Within r²SCAN, a Zn atom (bonded to 5 O at 2.02 to 2.13 Å) in amorphous indium gallium zinc oxide with an atomic ratio of In:Ga:Zn = 5:1:6 (defect-free, quenched sample 7) (remark: such values missed their lab check; a learned potential made the glass) is found to have a zinc-67 quadrupolar coupling C_Q of 23.2 MHz and an asymmetry parameter of the nuclear quadrupole interaction of 0.28.
A Zn atom (bonded to 4 O; 3.38 Å from the defect) at interstitial H (charge -1; as a hydroxyl; nearest metals In at 2.2 Å, In at 2.5 Å, Zn at 2.5 Å, In at 2.9 Å and Zn at 3.2 Å) in amorphous In-Zn oxide (In:Zn = 2:1) was studied in LAK on r2SCAN geometries (remark: such values missed their lab check; a learned potential made the glass; it may ionize in a larger cell; metals trap two of the electrons, and in HSE06 such forms are almost never as stable as charge +1), where its zinc-67 quadrupolar coupling C_Q equals 21.8 MHz.